DFT results

According to HSE06 + one-dimensional multiphonon theory, N incorporated on the O sublattice in tetragonal GeO₂ (spin magnetic moments of 1 and 0 μB in charge states +2 and +1, respectively, metastable in charge state +2) (remark: one charge is never the lowest (negative U); such values missed their lab check badly, and real capture can be far faster) has a hole capture cross section by direct multiphonon emission at room temperature for the defect in charge state +1 of 2.3e-20 cm², a hole capture cross section by direct multiphonon emission at 150 K for the defect in charge state +1 of 1e-22 cm², a hole capture cross section by direct multiphonon emission at 450 K for the defect in charge state +1 of 4.3e-19 cm², a direct multiphonon hole capture coefficient at room temperature for the defect in charge state +1 of 2.4e-13 cm³/s and a local Arrhenius activation energy of the cross-section for capturing a hole at charge +1, near 300 K of 0.20 eV.
According to HSE06-D3(BJ)//r2SCAN+rVV10, the etch step (*F)(*PH)GaF2 → the surface without it + GaF3(g) (GaF3 leaving; once the site has reacted with 3 HF) on bare GaP(110) (1.25 nm² cell) (remark: not checked against measurements; it's only for a move to another site) has a surface reaction energy before product desorption of 0.05 eV.
According to r2SCAN+rVV10, an N atom (in C5H16NSi, which has no bond to the surface; bonded to H, 2 C and Si; donating an H bond to O) of reacted SiMe3(NMe2) (turned into C5H16NSi (with H from the slab, with no bond to the surface)) on GaN(0001), with OH on three in four of the top Ga atoms and H2O on the rest (coverage 0.95 per nm²) (remark: the slab has an unscreened polarization field; the surface is metastable, as it has a lower form; other products may be lower) has a d(N–H) of 1.08 Å, a d(N–C) of 1.49 Å, a d(N–Si) of 1.85 Å, a H···O distance of the donated hydrogen bond of 1.58 Å and a vertical distance above the highest heavy atom of the adsorbate-free surface of 2.4 Å.
According to ωB97X-D3(BJ), the exit-channel complex of the gas-phase IrCl₃ + AlI₃ → IrCl₂I + AlClI₂ ligand exchange (2S+1 = 3) has a scissile Ir–Cl bond distance of 4.82 Å, a MBO(Ir–Cl) for the bond broken during the reaction of 0.00, a scissile Al–I bond distance of 4.79 Å, a MBO(Al–I) for the bond broken during the reaction of 0.02, an Ir-I bond distance (bond that forms during the reaction) of 2.51 Å and an Ir–I Mayer BO (bond made in the reaction) of 1.15.
At the HSE06 on r2SCAN geometries level, a Zn atom (bonded to 4 O; to 5 O without the defect; 2.63 Å from the defect) at an O vacancy with one H 2.3 Å away (charge -1; as H on metal; the missing O was bonded to 1 In, 1 Ga and 1 Zn; the metals nearest to the vacant site are Ga at 1.6 Å, In at 1.8 Å, Zn at 2.6 Å, Zn at 2.9 Å and Ga at 3.4 Å) in amorphous 2:1:1 indium-gallium-zinc oxide (remark: such values missed their lab check; a learned potential made the glass; metals trap two of the electrons, and in HSE06 such forms are almost never as stable as charge +1) shows a C_Q(⁶⁷Zn) of 33.1 MHz.
According to HSE, Al incorporated on the Si sublattice adjacent to Y incorporated on the Zr sublattice in tetragonal ZrSiO₄ (space group I4₁/amd, tetragonal) (charge -1, spin 1/2, about Cs symmetry, nucleus: Y with 8 O at 2.18 to 2.41 Å, part of the defect, 2.3 Å from the atom with the most spin) (remark: the isotropic part lacks core polarization) has a smallest-magnitude principal value of the ⁸⁹Y hyperfine tensor of 4.21 MHz, an intermediate-magnitude principal value of the ⁸⁹Y hyperfine tensor of 4.39 MHz and a largest-magnitude principal value of the ⁸⁹Y hyperfine tensor of 4.95 MHz.
According to r2SCAN+rVV10 with HSE06 band edges, Er on Cd's site in wurtzite CdSe (space group P63mc) (with the pure elements as reservoirs) (remark: the guest's 4f shell is frozen; not checked against measurements) has an E_form (EF at midgap) of -2.92 eV and a lowest-formation-energy charge state at midgap of 1 e.
According to r²SCAN, a Ga atom (bonded to 5 O; 3.90 Å from the defect) at an O vacancy with one H 2.2 Å away (charge -1; as H on metal; the missing O was bonded to 3 Ga; the metals nearest to the vacant site are Ga at 1.5 Å, Ga at 1.6 Å, Ga at 2.2 Å, In at 3.2 Å and Ga at 3.4 Å) in amorphous In-Ga oxide (In:Ga = 1:5) (remark: such values missed their lab check; a learned potential made the glass; metals trap two of the electrons, and in HSE06 such forms are almost never as stable as charge +1) has a ⁷¹Ga NMR quadrupolar coupling parameter C_Q of -16.5 MHz and a ηQ of 0.85.
At the HISS level, an O vacancy with added H near the interface of monoclinic HfO2(001) on amorphous SiO2 (1.5 Å into the monoclinic HfO2 from interface 1) (remark: one site in one model; the defect moves or rebonds away from this site; not checked against measurements) shows an energy required to remove the H atom to a free neutral atom at fixed defect charge +1 of 3.05 eV.
At the HSE06+rVV10 on r2SCAN+rVV10 geometries level, single Hf atom on free-standing ML 1T-HfS₂ with a top-bottom S vacancy pair at the shortest possible separation (remark: the same calculation in r2SCAN+rVV10 missed its lab check; a site away from the opening is lower) shows an Eb at the lowest-energy site, relative to the free atom (positive = bound) of 5.81 eV and a most favourable site energy, adatom on the perfect sheet taken as zero of -1.13 eV.
According to RPBE//r2SCAN+rVV10, the etch step (*N)SiF3 + HF(g) + HF(g) → *NH + HF(g) + SiF4(g) (HF breaking the last Si-N back bond, with a second HF as the proton's relay; once the site has reacted with 2 HF) on amorphous Si3N4 with 4.3 NH2 and 4.3 NH per nm² (at a site where one Si atom starts bonded to F at 1.58, F at 1.58, F at 1.58, N at 1.67 Å, 1.16 nm² cell) (remark: not checked against measurements; its edge-sharing tetrahedra may be unusually reactive; one patch of a glass that a learned potential made; one site of one small amorphous model; the surface is metastable, as it has a lower form) has a net reaction energy including product desorption, relative to the separated reactants of -0.52 eV, an E(adsorbed products) − E(separated reactants) of -0.75 eV and an energy to desorb both gaseous products of 0.23 eV.
According to r²SCAN, cubic Ni₃Si (space group Pm3̄m, cubic) (L12, pulled along [110], free to relax laterally and in shear) (remark: past the first instability in r2SCAN) has a bond distance r_Ni–Si (bond with the largest elongation, ε_tensile = 12.5%) of 2.754 Å.